Simulation summary

The Mn_Ga–Sc_Ga complex in gallium nitride (GaN) (charge +1, spin 3/2, about Cs symmetry, nucleus: Ga with 4 N at 1.93 to 2.01 Å, 3.15 Å from the atom with the most spin, mean of 2 alike) was studied in HSE06 hybrid DFT, where its ⁶⁹Ga nuclear quadrupole coupling eQV_zz/h equals 21.5 MHz, its asymmetry parameter of the electric-field-gradient (EFG) tensor equals 0.03, its net spin within the atom's Voronoi cell equals 0.006 electrons, its s-orbital spin population in the atom's PAW sphere equals 0.003 electrons, its local p-channel spin population (PAW-sphere projection) equals 0.005 electrons and its d-orbital spin population in the atom's PAW sphere equals -0.001 electrons.